Compound  Space group  System  Theory  Remark  Surface energy [J/m2]
SnInAu (110)  No. 216  4.7 Å thick  SCAN+rVV10  doubtful: it includes the strain energy of another functional's geometry  0.75
IrTaTi2 (110)  No. 123  8.7 Å thick  HSE03  doubtful: it includes the strain energy of another functional's geometry  2.30
CuNiMg4 (101)  No. 124  6.0 Å thick  TM  doubtful: it includes the strain energy of another functional's geometry  1.27
Ir5NbTa4 (101)  No. 123  11.3 Å thick  PBEsol  -  3.17
InCu3Ag2 (010)  No. 8  7.6 Å thick  optB88-vdW  doubtful: it includes the strain energy of another functional's geometry  1.31
AlPt2Hf2Sb (110)  No. 122  6.6 Å thick  r2SCAN  -  1.92
Ca5Au4Ge  P4/mmm  (110) surface, 10.0 Å film  r²SCAN+SOC  doubtful: it includes the strain energy of another functional's geometry  0.72
ZnCu2Zr (110)  No. 225  6.5 Å thick  HSE12s  doubtful: it includes the strain energy of another functional's geometry  1.80